Calculated properties

Formula & Method & Remark & Thermodynamic threshold energy at 0 K [eV] \\
\hline
MoCl⁺ + CO + 2e⁻ channel in electron ionization of gas-phase MoCl(CO) & B2GP-PLYP-D3(BJ)//ωB97X-D3(BJ) & not checked against measurements & 9.51 \\